With r2SCAN+rVV10, we obtain for a Hf atom (in C6H16HfN2O; bonded to O and 2 N, and to 2 O of the surface) of the adsorbed product of the step O-Hf(NEtMe)3* + O → O-HfO(NEtMe)2* + NEtMe (earlier: Hf(NEtMe)4 binds at O-H and loses NEtMe as HNEtMe) on α-cristobalite SiO2(101) surface with 4.9 single silanol groups per nm² (adsorbate coverage of 0.61 per nm²) (remark: the product may have lower forms) a r(Hf-O) of 1.87 Å, a shortest Hf–N bond length of 2.05 Å, a largest bond length d(Hf–N) of 2.16 Å, a shortest Hf–O bond length to the surface of 2.00 Å, a maximum bond length r_max(Hf–O_surf) of 2.43 Å and a z coordinate relative to the highest non-hydrogen atom of the slab without adsorbate of 1.1 Å.